Calculated properties

interfacial P in the Ir(111)/Ta-TaN(0001) coincidence interface (Ta-terminated TaN, WC structure type), 1 solute per 1.02 nm², 16:13 surface unit cell match, twist angle 13.9°, TaN strain 2.7% and 2.7%; RPBE (remark: not checked against measurements; an idealized interface, with no sites tried inside the TaN); lowest segregation energy, referenced to a substitutional site in bulk Ir (negative values favour segregation): -1.09 eV
α-cristobalite SiO<sub>2</sub>(101) surface with 4.9 single silanol groups per nm², band of the O-H stretch of OH bonded to Hf (the 3rd highest in wavenumber of 3 such; one mode per cell) at the reacting site before the step Hf-O-H* + SiH3(NiPr2) → Hf-O-SiH3* + HNiPr2 (earlier: HfCl4 binds at O-H and loses Cl as HCl, then H2O replaces the grafted group's Cl with OH, releasing HCl (three times)), A<sub>cell</sub> = 1.6 nm²; rev-vdW-DF2; average interatomic distance in the bonds that stretch: 0.973 Å
polar orthorhombic HfO<sub>2</sub> with C substituting for 3.12% of the cations, σ = 0, single SQS configuration, Hf<sub>31</sub>CO<sub>64</sub>; r²SCAN (remark: not checked against measurements); direction-averaged optical permittivity: 4.63
the reaction (CH3)3CNH* → (CH3)3CN* + H* on Mo/Si-terminated tetragonal MoSi2(110); rev-vdW-DF2; d(N–H) at the transition state for the bond being cleaved: 1.35 Å; ν<sub>imag</sub> of the transition state (magnitude, slab frozen): 1073 cm-1; net Bader charge of the adsorbate at the transition state: -1.12 e; ZPE correction to the forward barrier: -0.18 eV
gaseous Ta(OMe)5⁺, doublet, cation of: pentamethoxotantalum; ωB97X-D3(BJ); Ta partial atomic charge (Hirshfeld): 0.93 e; lowest net charge (Hirshfeld) on an individual methoxido ligand: -0.07 e; highest Hirshfeld charge on a methoxy ligand: 0.25 e; Hirshfeld N<sub>α</sub> − N<sub>β</sub> for the Ta atom: 0.01; minimum spin population on one MeO ligand (Hirshfeld): 0.00; maximum Hirshfeld spin population on a single methoxide ligand: 0.96
fluorinated m-ZrO<sub>2</sub>(-111), F areal density 18.0 × 10¹⁴ cm⁻², ligand transfer F* + AlCl(CH3)2 → Cl* + AlF(CH3)2, which hands Cl to a top Zr atom (originally bonded to 5 F and 3 O), A = 1.33 nm² per surface cell; r²SCAN+rVV10 (remark: this method missed its lab check on barriers; a higher saddle may lie on the way; the barrier may be largely the molecule's release from another site; the starting site has a lower form; the surface is metastable, as it has a lower form); reaction barrier with respect to the adsorbed reactant: 0.79 eV; transition-state energy vs. reactants at infinite separation: -0.67 eV; E<sub>a</sub>,rev (from the adsorbed products): 0.75 eV
Ti at the Σ5 (210)[001] symmetric tilt grain boundary in fcc Ir, substituting for Ir, 3.03 solute atoms per nm²; PBEsol + SOC + Landauer transport (remark: the same calculation in r2SCAN missed its lab check on pure metals' clean boundaries; may not be converged); RA_doped − RA_clean: 0.223 fΩ m²; resistance–area product (RA): 0.719 fΩ m²; 1 − T̄ (T̄ = mean electron transmission probability): 58.5 %; Landauer–Büttiker conductance per unit area: 0.8130 ×10¹⁵ S/m²
clean (0001) facet of Ru, reaction Hf(OtBu)4 → C16H35HfO4* + H* (by C-H scission; Hf(OtBu)4 = tetrakis(tert-butoxo)hafnium) at a full inhibitor layer of butanal (bound by butanal → C4H7O* + ½ H2; 3.8 per nm²), less one molecule per cell,, A = 1.57 nm², P = 10 Pa; transition-state theory on rev-vdW-DF2//r²SCAN+rVV10 (remark: not checked against measurements; assumes that the H is carried off; with estimated vibrations); log₁₀ of the net reaction rate per surface site (s⁻¹) at 150 °C, side reactions ignored: -4.4; log₁₀ of the net reaction rate per surface site (s⁻¹) at 250 °C, side reactions ignored: -4.7; log₁₀ of the net reaction rate per surface site (s⁻¹) at 350 °C, side reactions ignored: -4.8
amorphous Al2O3 with 7.2 OH per nm², reaction AlMe3 → AlMe2* + Me* (AlMe3 = trimethylaluminium) at a full inhibitor layer of aniline (bound by aniline + OH* → C6H6N* + H2O; 4.5 per nm²), 1.11 nm² cell, gas at 10 Pa; transition-state theory on ωB97M-V//r²SCAN+rVV10 (remark: not checked against measurements; from a constrained structure, not a true saddle; one patch of a glass that a learned potential made; the slab has a lower form; with estimated vibrations); log10[k(250 °C)/s⁻¹] for the adsorbed precursor state reacting: -3.3
bare NiSi(010), in the setting Pnma, whose b is the shortest axis, surface Ni atom (bonded to H and 4 Si, and to Si of the adsorbate; 0.1 Å below the adsorbate-free surface's top heavy atom) beside reacted SiH2 (split into SiH (on Ni and Si) and H (on Ni)), coverage 0.89 per nm²; r²SCAN on r²SCAN+rVV10 geometries (remark: the thin slab distorts; the surface is metastable, as it has a lower form; other products may be lower); atoms-in-molecules (AIM) charge on Ni in the ground state: -0.23 e; Bader atomic charge q(Ni) in the core-hole final state, hole charge counted: 0.10 e
breaking of the silicon–silicon bond in Si(SiH<sub>3</sub>)F<sub>2</sub>-SiH<sub>3</sub> (a molecular model of silicon) by the F⁻ anion with the NH<sub>4</sub>⁺ cation in water, reactants plus 3 explicit H2O, preformed etchant complex conc. 1 M, associative mechanism; ωB97M-V/C-PCM//B3LYP-D4 (remark: this method missed its lab check); effective activation Gibbs energy at 25 °C (maximum rise above the lowest preceding minimum, reactants included): 60.1 kJ mol⁻¹; base-10 logarithm of the per-bond Eyring rate in s⁻¹ at 25 °C and a pre-associated etchant concentration of 1 mol L⁻¹: 2.3
H-precovered Si(001)-(2×1), reaction site excepted, with one C atom in the subsurface directly under the site, reaction Cl* + H* → HCl(g) (recombinative desorption) at the two atoms of one dimer (Si-Cl and Si-H), lateral cell area of 2.36 nm²; RPBE//r²SCAN+rVV10 (remark: r2SCAN+rVV10 missed its lab check on barriers; no saddle was found); activation energy E<sub>a</sub>: 2.49 eV